Pd6Al5 (Immm, No. 71) by DFT-r2SCAN -> Pd 4d contribution to N(EF) in states per eV per Pd atom 0.22, Al 3p contribution to N(EF) in states per eV per Al atom 0.32
TaV3Mo8 (Cmmm, No. 65) by DFT-r2SCAN -> Ta 5d contribution to N(EF) in states per eV per Ta atom 0.36, V 3d contribution to N(EF) in states per eV per V atom 0.74, Mo 4d contribution to N(EF) in states per eV per Mo atom 0.39
CrPd14Cu (P4/mmm, No. 123) by DFT-r2SCAN -> Cr 3d contribution to N(EF) in states per eV per Cr atom 1.84, Pd 4d contribution to N(EF) in states per eV per Pd atom 1.30, Cu 3d contribution to N(EF) in states per eV per Cu atom 0.28
CaVRh2 (P4/mmm, No. 123) by DFT-r2SCAN -> Ca 3d contribution to N(EF) in states per eV per Ca atom 0.17, V 3d contribution to N(EF) in states per eV per V atom 0.73, Rh 4d contribution to N(EF) in states per eV per Rh atom 0.26
La2Pd3As (Fmmm, No. 69) by DFT-r2SCAN -> La 5d contribution to N(EF) in states per eV per La atom 0.35, La 4f contribution to N(EF) in states per eV per La atom 0.048, Pd 4d contribution to N(EF) in states per eV per Pd atom 0.15, As 4s contribution to N(EF) in states per eV per As atom 0.023, As 4p contribution to N(EF) in states per eV per As atom 0.26
μ-Mo6Fe7 by DFT-r2SCAN -> Mo 4d contribution to N(EF) in states per eV per Mo atom 0.95, Fe 3d contribution to N(EF) in states per eV per Fe atom 0.81
MnCo4Al3 (Pmmm, No. 47) by DFT-r2SCAN -> Mn 3d contribution to N(EF) in states per eV per Mn atom 0.37, Co 3d contribution to N(EF) in states per eV per Co atom 0.40, Al 3p contribution to N(EF) in states per eV per Al atom 0.11
CaNiGe2Si (I4mm, No. 107) by DFT-r2SCAN -> Ca 3d contribution to N(EF) in states per eV per Ca atom 0.14, Ni 3d contribution to N(EF) in states per eV per Ni atom 0.35, Ge 4s contribution to N(EF) in states per eV per Ge atom 0.055, Ge 4p contribution to N(EF) in states per eV per Ge atom 0.26, Si 3p contribution to N(EF) in states per eV per Si atom 0.34